With r²SCAN ΔSCF, we obtain for a Ga atom (with a share of the trapped electrons; neighbours O at 1.85, 1.88 and 1.94 Å; nearest metal In at 2.69 Å; 3.0 Å from the defect) at interstitial H (charge -1; as a hydroxyl; nearest metals Ga at 2.4 Å, Zn at 2.7 Å, In at 2.7 Å, Ga at 2.9 Å and Ga at 3.0 Å) in amorphous-phase InGaZnO4 (remark: not checked against measurements; a learned potential made the glass; metals trap two of the electrons, and in HSE06 such forms are almost never as stable as charge +1; includes a lasting rearrangement of the glass; without the cell's charged background, about 0.2 eV higher per unit of positive charge) a Ga 2p core-level shift (CLS) from the mean Ga binding energy in the pristine film of -0.53 eV.